{"formula": "monoclinic Sn2BiSbSe5", "sg": "No. 8", "case": "neutral Sn-on-Sb antisite, 36-atom supercell, elemental reference states", "xc": "BEEF-vdW", "remark": "doubtful: it includes the strain energy of another functional's geometry", "E_form [eV]": -0.43}
{"formula": "tetragonal Hf5Mn4Fe", "sg": "No. 123", "case": "(110) face, slab thickness = 8.8 Å", "xc": "SevenNet-0 (machine-learned potential)", "specific surface energy [J/m2]": 2.17}
{"formula": "alpha-quartz germanium oxide", "sg": "No. 152", "xc": "r²SCAN", "E_f [eV atom⁻¹]": -1.76, "measured": "formation enthalpy -132.2 kcal/mol (hexagonal, 298 K)"}
{"formula": "Cd4ZnSe2Te3", "sg": "R3m", "case": "(11-20) surface, 6.6 Å film", "xc": "PET-OMat-S+D3(BJ) (machine-learned potential)", "specific surface energy [J/m2]": 0.41}
{"formula": "orthorhombic Mg3VO4", "sg": "No. 65", "xc": "r2SCAN+rVV10", "maximum spin magnetic moment on a single atom [μ_B]": 2.300}
{"formula": "O1-nickel(IV) oxide", "sg": "No. 164", "case": "Hf dopant on a Ni site, 1/9 substitution", "xc": "SCAN+rVV10", "calculated largest energy gap near the Fermi level [eV]": 0.904, "calculated ε(lowest unoccupied) − ε(highest occupied) [eV]": 0.904}
{"formula": "tetragonal Sr2AuSb", "sg": "No. 123", "case": "neutral Sr vacancy defect, 32-atom supercell, elemental reference states", "xc": "r2SCAN+SOC", "remark": "doubtful: it includes the strain energy of another functional's geometry", "E_form [eV]": 2.67}
{"formula": "AgCu2", "sg": "Fd-3m", "xc": "DFT-LDA", "electronic density of states near the Fermi level (within about 0.4 eV) [states/eV per atom]": 0.315}